First-principles data

ordered W0.25Mo0.75S2 [Imm2], +0.8% biaxial strain in the (010) plane | vdW-DF-cx (remark: doubtful) | mean electron effective mass: 0.61 m_e
Zr2P2ClBr, sheet, +1% biaxial strain in its plane | DFT (PBEsol) (remark: doubtful: the gap is so narrow that the bands may be inverted) | mean electron effective mass: 0.71 m_e
ordered In0.5Ga0.5N [Cm], +1.6% uniaxial strain along [100] | GLLB-SC | mean electron effective mass: 0.09 m_e
PbCdTe2 [Pmn21] | rev-vdW-DF2 (remark: doubtful) | mean electron effective mass: 0.60 m_e